Simulation summary

Crystal & Case & Functional & Harmonic wavenumber of the guest with the sheet held still (highest mode) [cm-1] & Harmonic wavenumber of the guest with the sheet held still (2nd highest mode) [cm-1] & Imaginary wavenumber along the path with the sheet held still [cm-1] \\
\hline
one NO molecule on free-standing monolayer h-BN with a triangular nine-atom hole (six B and three N) whose 9 rim atoms each carry one H & at the transition state for passing through & r²SCAN+rVV10 & 1948 & 132 & 122 \\